ωB97M-V/SMD//B3LYP-D4 predicts that TS1 for Mo-O cleavage of MoO$_{2}$(OH)-OMoO$_{2}$OH (MoO$_{3}$ cluster model) by aqueous F⁻ (1 further explicit water, etchant at 1 mol/L, a path on which the metal first binds the new group; at this point: Mo-F forms and H transfer) has a Mo-O Wiberg bond order (bond to the leaving group) of 0.81, an intrinsic atomic orbital charge on the central Mo of 1.93 e, an intrinsic atomic orbital charge on the leaving O of -0.83 e and a Mo-F Wiberg bond order (forming bond) of 0.13.